Computed values

- SrCd2Sb2 [P-3m1, #164], (01-11) face: r²SCAN+rVV10 ionization energy 3.99 eV
- NiSn2Te3 [P4/mmm, #123]: r²SCAN+rVV10 (remark: the magnetic order is undecided) magnetic moment 0.00 μB per atom